Simulation summary

Compound  System  Method  Remark  Change in adsorption energy relative to the clean surface (positive = weaker binding) [eV]
NH2NH on the dmpd-covered Ru(0001) surface (1.3 dmpd nm⁻²)  1.59 nm² cell, dmpd: 2,4-dimethylpentadienyl  RPBE//rev-vdW-DF2  the same calculation in rev-vdW-DF2 missed its lab check on clean surfaces; the clean surface's cell may differ in width  0.32
WO2Cl2 on Si-terminated tetragonal WSi2(112) with 7.2 preadsorbed H atoms per nm²  surface cell area 1.24 nm²  optB88-vdW//rev-vdW-DF2  the same calculation in rev-vdW-DF2 missed its lab check on clean surfaces; the layer rearranges into a higher form than its reference, and a lower one may exist; it may split as it lands  0.35
CH3O on acac-precovered Mo(110) (2.3 acac/nm²)  1.75 nm² cell, acac: acetylacetonate  rev-vdW-DF2  this method missed its lab check on clean surfaces; the layer has a lower arrangement that the search missed; the clean surface's cell may differ in width  0.20
AlH3(N(CH3)3) adsorbed on Ir(111) precovered with 2.5 Me-amd per nm²  1.61 nm² cell, Me-amd: N,N'-dimethylacetamidinate  optB88-vdW//rev-vdW-DF2  the same calculation in rev-vdW-DF2 missed its lab check on clean surfaces; it may split as it lands; the clean surface's cell may differ in width  0.94
SiH3CH3 on Mo3Si(110) with Si termination and an F precoverage of 17.7 per nm²  surface cell area 1.35 nm²  rev-vdW-DF2  this method missed its lab check on clean surfaces; the surface itself rearranges; it binds differently on the clean surface  1.18
(CH3)3CNH2 on Rh(111) precovered with C5HF6O2 (hfac) at 1.3 per nm²  1.57 nm² cell, hfac: hexafluoroacetylacetonate  RPBE//rev-vdW-DF2  the same calculation in rev-vdW-DF2 missed its lab check on clean surfaces; the clean surface's cell may differ in width  -0.01
SiHI2 adsorbed on Co/Si-terminated CoSi(100) precovered with 1.9 (EtCp) per nm²  surface cell area 1.56 nm²  optB88-vdW//rev-vdW-DF2  the same calculation in rev-vdW-DF2 missed its lab check on clean surfaces; the clean surface's cell may differ in width  0.10
SiH3SiH2SiH2 on (CH3)3CN-precovered (2.4 nm⁻²) Si-terminated tetragonal MoSi2(112)  surface cell area 1.65 nm²  rev-vdW-DF2  this method missed its lab check on clean surfaces; the clean surface's cell may differ in width  0.58
AlH(CH3)2 adsorbed on Al/Ni-terminated NiAl(110) precovered with 3.0 (EtCp) per nm²  1.64 nm² cell  RPBE//rev-vdW-DF2  the same calculation in rev-vdW-DF2 missed its lab check on clean surfaces; the clean surface's cell may differ in width  0.63